First-principles data

Formula  Symmetry  System  Method  Average volume per atom [Å³ per atom]
K2Co3ZrF12  R-3m, No. 166  -  PBE+U  17.3
ordered Ge0.2Si0.8  R-3m, No. 166  -0.75% axial strain in the [1-100] direction  PBE  20.9
ordered Zr0.25Hf0.75Si  Pm, No. 6  -  PBEsol  16.9
SnOS  P213, No. 198  +2% axial strain in the [110] direction  PET-OMat-S (machine-learned potential)  16.4